Crystal & Symmetry & Functional & Remark & E$_{form}$ [eV/atom] & observed \\
\hline
PbZn2SeTe2 & P3m1 & HSE06 hybrid DFT & doubtful: it includes the strain energy of another functional's geometry & -0.38 & - \\
YLiSe$_{2}$ (yttrium lithium selenide) & P-3m1 & PET-OMat-S+D3(BJ) (machine-learned potential) & - & -1.73 & - \\
Ru-Pt compound RuPt & P-3m1 & HSE06 hybrid DFT & doubtful: it includes the strain energy of another functional's geometry & 0.02 & - \\
ordered NaCl$_{0.75}$Br$_{0.25}$ & Pm-3m & PET-MAD-S 1.6 (machine-learned potential) & - & -2.05 & - \\
In$_{2}$Se$_{2}$Te$_{2}$Zn & C2 & GGA-PBEsol & - & -0.43 & - \\
Al$_{2}$BiInP$_{2}$ & Cm & MS-B86bl & - & -0.26 & - \\
ordered MoS$_{0.5}$Se$_{1.25}$Te$_{0.25}$ & P3m1 & rVV10 & - & -0.41 & - \\
BaCoO$_{8}$S$_{2}$ & C2/m & r2SCAN meta-GGA & - & -1.92 & - \\
ordered AlP$_{0.4}$As$_{0.4}$Sb$_{0.2}$ & R3m & r2SCAN+SOC & - & -0.56 & - \\
MgCuGaSe$_{3}$ (magnesium copper gallium selenide) & Cm & HSE06 hybrid DFT & - & -0.87 & - \\
ordered Al$_{0.5}$In$_{0.5}$GaO$_{3}$ & Cm & SevenNet-l3i5+D3(BJ) (machine-learned potential) & - & -2.03 & - \\
rock-salt MgSe & Fm-3m & r2SCAN meta-GGA & - & -1.46 & formation enthalpy -272 kJ/mol (NaCl type (B1), 298 K) \\
CaMgSi2Ge & Pm & r2SCAN+D3(BJ) & - & -0.15 & - \\
Pd6HfSn & Fm-3m & TM & - & -0.71 & - \\
O$_{5}$Sb$_{2}$Sr$_{2}$ & C2/m & r2SCAN meta-GGA & - & -2.05 & - \\
Ca$_{2}$Al$_{2}$Se$_{5}$ (calcium aluminum selenide) & Ima2 & HSE06 hybrid DFT & - & -1.43 & - \\
NaInSe$_{2}$ (sodium indium selenide) & I-42d & AM05+SOC & doubtful: it includes the strain energy of another functional's geometry & -0.79 & - \\
GaAl7N4As4 & R3m & SOGGA11 & doubtful: it includes the strain energy of another functional's geometry & -0.49 & - \\
Ru2AgCu5 & P4/mmm & r2SCAN+SOC & - & 0.28 & - \\
Ba-Ag compound Ba$_{2}$Ag & P-3m1 & SOGGA & - & -0.04 & - \\
Zr-Sn-Ga compound ZrSn$_{2}$Ga & I4/mmm & GGA-PBEsol & - & -0.31 & - \\
In$_{2}$PbI$_{6}$ (indium lead iodide) & R3 & r2SCAN meta-GGA & - & -0.78 & - \\
AgOP$_{2}$Y$_{2}$ & C2/m & HSE06 hybrid DFT & doubtful: it includes the strain energy of another functional's geometry & -1.79 & - \\
MgCdRh2N2 & P4/mmm & HSE06 hybrid DFT & - & 0.10 & - \\